First-principles data

According to r2SCAN+rVV10, the etch step (*O)SiF(CH3)2 + HF(g) → *OH + SiF2(CH3)2(g) (HF breaking the last Si-O back bond) on α-cristobalite SiO2(101) with 4.9 single silanols per nm² (1.63 nm² cell) (remark: not checked against measurements) has an energy change on adsorption of the intact reactant (negative if bound) of -0.72 eV, an overall reaction energy (isolated reactants to isolated products) of -0.07 eV, a relative energy of the adsorbed product state (separated reactants = 0) of -0.56 eV and an energy required to desorb the volatile reaction product of 0.49 eV.